Calculated properties

Co_i in amorphous HfAl2O5, Fermi level in the centre of the gap | r2SCAN (remark: not checked against measurements; a learned potential made the glass) | equilibrium charge state: 2 e
an extra W atom in amorphous Si2N2O, Fermi level at mid-gap | r2SCAN+rVV10 on r2SCAN geometries (remark: not checked against measurements; a learned potential made the glass; no lower charge was tried; the guest binds to a flaw of the glass in some cells) | equilibrium charge state: 0.00 e
extra Sn atom in porous organosilicate dielectric (SiCOH) with 2 CH3 : 3 Si, Fermi level in the centre of the gap | r2SCAN+rVV10 on r2SCAN geometries (remark: not checked against measurements; the glass is a bond-switching model; a higher charge may be more stable; no lower charge was tried) | equilibrium charge state: 0.00 e
BAs in F-43m, interstitial Be at the As core of the 30° Shockley partial, Burgers vector 1/6⟨112⟩, line along ⟨110⟩, glide plane (111), core structure: glide set, with its core atoms paired along the line, one defect per 13.5 Å of line | HSE06 on r2SCAN geometries (remark: not checked against measurements) | equilibrium charge state q at the dislocation core for EF = E_VBM + Eg/2: 0.00 e | stable q (bulk site, EF − EV = Eg/2): 2 e | Fermi level above the bulk VBM at which the defect at the core changes between charge states 0 and -2: 1.03 eV | charge transition level ε(+2/+1) in the bulk, relative to the VBM: 1.26 eV | charge transition level ε(+1/0) in the bulk, relative to the VBM: 1.63 eV
Ge in Fd-3m, P on Ge's site at the 90° Shockley partial, Burgers vector 1/6⟨112⟩, line along ⟨110⟩, glide plane (111), core structure: glide set, with the single-period reconstruction, one defect per 16.1 Å of line | HSE06 on r2SCAN geometries (remark: not checked against measurements; an electronic state is unsure) | equilibrium charge state q at the dislocation core for EF = E_VBM + Eg/2: -1 e | stable q (bulk site, EF − EV = Eg/2): 1 e | Fermi level above the bulk VBM at which the defect at the core changes between charge states +1 and -1: 0.37 eV
Mg_i in amorphous Zn2SiO4, Fermi level in the centre of the gap | DD-PBE0 on r2SCAN geometries (remark: not checked against measurements; a learned potential made the glass) | equilibrium charge state: 2 e
Ir_i in amorphous Zn2SiO4, Fermi level in the centre of the gap | r2SCAN (remark: not checked against measurements; a learned potential made the glass) | equilibrium charge state: 1 e
Mg_i in amorphous Ga2O3, Fermi level in the centre of the gap | HSE06 on r2SCAN geometries (remark: not checked against measurements; a learned potential made the glass) | equilibrium charge state: 2 e